Simulation summary

NiLaGe in P6_3/mmc (element: Ni) was studied in r²SCAN, with a core hole, where its average Ni 2p3/2 binding energy (core-hole method) equals 852.07 eV and its site-to-site spread in Ni 2p3/2 binding energy (max − min) equals 0.00 eV.
Ni2La3B2N3 in I4/mmm was studied in r²SCAN, with a core hole, where its average Ni 2p3/2 binding energy (core-hole method) equals 852.99 eV and its site-to-site spread in Ni 2p3/2 binding energy (max − min) equals 0.00 eV.
Within r²SCAN, with a core hole, NiLa2N in Cmcm (element: Ni) is found to have an average Ni 2p3/2 binding energy (core-hole method) of 852.44 eV and a site-to-site spread in Ni 2p3/2 binding energy (max − min) of 0.00 eV.
Within r²SCAN, with a core hole, V5NiGe2 in I4/mcm (element: Ni) is found to have an average Ni 2p3/2 binding energy (core-hole method) of 853.09 eV and a site-to-site spread in Ni 2p3/2 binding energy (max − min) of 0.00 eV.